Within SevenNet-l3i5 (machine-learned potential), LaCoPtSi2 in P4/nmm (remark: without LO-TO splitting) is found to have a top optical phonon of 320 cm⁻¹.